When Sc on Sb's site in orthorhombic Sb2Se3 (space group Pnma) (on the 4c site with 5 Se neighbours at a mean 2.84 Å, with the pure elements as reservoirs) is calculated with r2SCAN+rVV10 with HSE06 band edges (remark: not checked against measurements), the defect formation enthalpy with the Fermi energy at midgap is -3.60 eV and the energetically most favorable charge state, Fermi level halfway between VBM and CBM is 0.00 e.

When the point defect K$_{\mathrm{Al}}$ in GaAlSb$_2$ (space group P$\bar{4}$m2) (atomically ordered alloy, each species in equilibrium with its pure elemental phase) is calculated with r2SCAN+rVV10 with HSE06 band edges (remark: not converged with the cell's size; not checked against measurements), the defect formation enthalpy with the Fermi energy at midgap is 2.56 eV and the energetically most favorable charge state, Fermi level halfway between VBM and CBM is -2 e.